First-principles data

AlCdHgAgS4 in No. 82 was studied in an optimally tuned hybrid (PBE-based), where its tuned short-range exact-exchange admixture equals 29.3 % and its quadratic spread of the Wannier function used to tune the functional equals 3.37 Å².
Within r2SCAN+rVV10, AlZnSbTe in No. 31 is found to have a magnetic moment per atom of 0.0 μB per atom.
Within AMSET without the carriers' screening of phonons (r2SCAN's bands fitted to HSE06's, with spin-orbit coupling), Cd5SeS4 in R3m is found to have a relative contribution of polar optical phonons to electron scattering in the pure crystal at 600 K of 95 %, an n-type power factor anisotropy at 600 K (AMSET, best-axis peak over worst-axis value at the same doping) of 1.0, an AMSET-calculated best-axis power factor (PF) at 600 K, maximized over electron concentration of 3.6 μW/(cm K²), an electron conductivity σn at 600 K (10¹⁹ electrons/cm³, AMSET) of 117 S/cm and an electron drift mobility μ computed using AMSET at a carrier density of 10¹⁹ cm⁻³ and 600 K of 73 cm²/(V s).
Within Boltzmann equation in r2SCAN, larnite (Ca2SiO4) is found to have a r2SCAN BTE coherent share of κ_lat at 300 K of 23.73 %, a κph anisotropy (most conductive over least conductive direction) at T = 300 K in r2SCAN of 1.32, a lattice thermal conductivity along the least conductive direction at 300 K (r2SCAN) of 2.58 W m-1 K-1, a r2SCAN average phonon linewidth-to-frequency ratio at 300 K of 2.7 % and a lattice thermal conductivity (κxx + κyy + κzz)/3 at 300 K (r2SCAN, BTE) of 2.88 W m-1 K-1.
AgCdF3 in Pnma was studied in TASK, where its computed energy difference ΔEg between the smallest direct and fundamental band gaps in TASK equals 0.06 eV.
Sr5Sn2As6 in Pbam was studied in Boltzmann equation in r2SCAN+rVV10, where its r2SCAN BTE coherent share of κ_lat at 300 K equals 8.58 %, its κL,max/κL,min at 300 K (r2SCAN, BTE) equals 2.17, its smallest principal value of the lattice thermal conductivity tensor at 300 K from the Boltzmann transport equation with r²SCAN equals 1.34 W m-1 K-1, its mean ratio of phonon line width to phonon frequency at 300 K (DFT-BTE, r2SCAN) equals 1.52 % and its average lattice thermal conductivity at 300 K (r2SCAN+rVV10) equals 1.87 W m-1 K-1.
Al2Zn2S5 in No. 4 was studied in r2SCAN, where its computed smallest valence-to-conduction band separation at the same k-point equals 3.71 eV.
Within HSE06, PbS2 in No. 227 is found to have a computed smallest valence-to-conduction band separation at the same k-point of 1.10 eV and a bandgap calculated with spin–orbit coupling (SOC) of 1.04 eV.
Within r2SCAN, ZnBe3Se4 in I-42m (temperature: 300) is found to have a c-axis lattice thermal conductivity at 300 K from the Boltzmann transport equation with r2SCAN of 25.34 W m-1 K-1.
Within r2SCAN, Be4Ru in No. 63 is found to have a spin polarization of the current (negative for minority spin) of 0.00 %, a min. plasma freq. over all directions of 4.45 eV, a ħω_p (largest principal component) of 6.38 eV, a ρλ product of 10.2 10⁻¹⁶ Ω m², a resistivity–mean free path product along the most favorable axis of 8.3 10⁻¹⁶ Ω m² and a ρ × λ (worst-case axis) of 16.3 10⁻¹⁶ Ω m².
TiCu2Se3 in No. 12 was studied in r2SCAN, where its mean atomic volume equals 20 Å^3/atom.
Pd3Se4 in No. 12 was studied in r2SCAN, where its magnetic moment per atom equals 0.0 μB per atom.
Within r2SCAN, SnNbTi2N in No. 63 is found to have a mean atomic volume of 15 Å^3/atom.
Rb2TiV2O8 in P4bm was studied in r2SCAN, where its magnetic moment per atom equals 0.0 μB per atom.
ordered ZnTe0.8S0.2 in No. 82 was studied in r2SCAN+rVV10, where its magnetic moment per atom equals 0.0 μB per atom.
ordered Mg0.5Cd0.5SnP2 in No. 82 was studied in r2SCAN, where its r2SCAN phonon thermal conductivity in the a direction at 300 K from Boltzmann transport theory equals 15.22 W m-1 K-1, its b-axis κl at T = 300 K obtained by solving the BTE with the r²SCAN functional equals 15.22 W m-1 K-1, its c-axis lattice thermal conductivity at 300 K from the Boltzmann transport equation with r2SCAN equals 15.57 W m-1 K-1, its phonon mean free path at which the normalized cumulative κL reaches 0.5 (BTE with r2SCAN, T = 300 K) equals 348.9 nm, its average lattice thermal conductivity κL at 300 K without isotope scattering (Boltzmann transport equation, r2SCAN) equals 16.17 W m-1 K-1 and its r2SCAN BTE 4ph share of heat-carrying phonon scattering at T = 300 K equals 13.3 %.